Simulation summary

Ti4SiPd (11-20) surface (P-6m2, #187), 4.5 Å thin film / DFT (PBE) / density of electronic states g(E) within roughly 0.2 eV on either side of the Fermi level 1.891 states/eV per atom
L10 NiCu (110) surface, 10.5 Å thin film / WC / density of electronic states g(E) within roughly 0.2 eV on either side of the Fermi level 1.665 states/eV per atom
C11b niobium disilicide (I4/mmm, #139) / DFT (PBEsol) / density of electronic states g(E) within roughly 0.2 eV on either side of the Fermi level 0.315 states/eV per atom / Fermi velocity averaged over the Fermi surface 6.680 10⁵ m/s
SrCuMnAs2 (100) surface (I-4m2, #119), 6.0 Å thin film / DFT (PBEsol) / density of electronic states g(E) within roughly 0.2 eV on either side of the Fermi level 0.627 states/eV per atom / spin polarization ratio near the Fermi energy 16.00 % / largest on-site spin moment 3.408 μ_B
NbWMoC3 (010) surface (Amm2, #38), 5.9 Å thin film / DFT (PBEsol) / density of electronic states g(E) within roughly 0.2 eV on either side of the Fermi level 0.553 states/eV per atom
WCrSi4 (110) surface (C2/m, #12), 11.6 Å thin film / DFT (r2SCAN) (remark: doubtful) / density of electronic states g(E) within roughly 0.2 eV on either side of the Fermi level 0.470 states/eV per atom
zirconium diarsenide (010) surface (Pnma, #62), 7.3 Å thin film / DFT (LDA) (remark: doubtful) / density of electronic states g(E) within roughly 0.2 eV on either side of the Fermi level 0.312 states/eV per atom
TaNi3 (Pmmn), (100) surface, 8.5 Å film / DFT (PBEsol) / density of electronic states g(E) within roughly 0.2 eV on either side of the Fermi level 0.712 states/eV per atom
GeSiCSn (R3m), (11-20) surface, 9.3 Å film / DFT (PBE) / density of electronic states g(E) within roughly 0.2 eV on either side of the Fermi level 0.258 states/eV per atom
Sr2Cu6P5 (I4/mmm), (101) surface, 12.2 Å film / r2SCAN+D4+SOC / density of electronic states g(E) within roughly 0.2 eV on either side of the Fermi level 0.256 states/eV per atom
ZrTiSi2 (Pmn21), (010) surface, 6.7 Å film / PBE+rVV10L / density of electronic states g(E) within roughly 0.2 eV on either side of the Fermi level 0.582 states/eV per atom
orthorhombic dinickel germanide (001) surface, 7.3 Å thin film / DFT (PBE) / density of electronic states g(E) within roughly 0.2 eV on either side of the Fermi level 0.621 states/eV per atom